Compound	Symmetry	Case	Theory	Result
tetragonal ScRhPt2 intermetallic	#123	-	PBEsol	lowest optical phonon at the zone centre (negative if imaginary) 122.3 cm⁻¹
orthorhombic CrAu5 intermetallic	#65	biaxial ε∥ = -1.5%, (001) plane	HSEsol	volume 16.6 Å³ per atom